First-principles data

freestanding (110)-oriented tetragonal Hf0.5Zr0.5O2 (P42/nmc) thin film with a thickness of 6 cation layers, indexed on a 3.6 × 3.6 × 5.2 Å cell, Hf and Zr in alternate planes, 1×2 cell, bare, held to its symmetry; r2SCAN+rVV10 (remark: not checked against measurements; keeps its phase only while its symmetry is held); surface energy (mean of both faces): 2.1 J/m2; energy relative to the bulk monoclinic (P21/c) phase: 669.3 meV per cation; energy above the lowest structure found for this film: 141 meV per cation; magnitude of the difference between its faces' vacuum levels: 0.00 eV
the gas-phase dissociation Br2 → Br + Br, parent molecule: bromine; CCSD(T)//ωB97X-D3(BJ) (remark: not checked against measurements); bond dissociation energy at 0 K: 1.84 eV